Computed values

Formula  Case  Method  Remark  Highest occupied MO energy [eV]  LUMO energy level (E_LUMO, potentially a diffuse state) [eV]  Solvation energy from a continuum solvent model [kJ mol⁻¹]  Electric dipole moment with respect to the center of mass [D]
aqueous [Ru(HO2)3(H2O)3]⁺  distorted octahedral, singlet, ligand bound by 3 O, protonated at O ×3; ligand, in any protonation state: peroxide  ωB97M-V/SMD//B3LYP-D4 with no outer waters  a structure keeps a stray imaginary mode  -10.237  -1.483  -340.0  9.63
aqueous [Sn(SO4)2]²⁻ ion  distorted pyramidal, with the ion at the apex, singlet, ligand bound by 4 sulfuryl O; ligand, in any protonation state: sulfate  ωB97M-V/SMD//B3LYP-D4 with no outer waters  -  -9.817  0.685  -814.7  14.97
monocation [GaBr2(H2O)4]⁺ in water solution  octahedral, singlet  ωB97M-V/SMD//B3LYP-D4 with no outer waters  -  -9.798  0.130  -417.9  19.93
aqueous [Ti(C3H2O4)2(OH)2]²⁻  octahedral, singlet, ligand bound by 4 carboxyl O; ligand, in any protonation state: malonate  ωB97M-V/SMD//B3LYP-D4 with no outer waters  -  -9.919  0.458  -713.6  0.18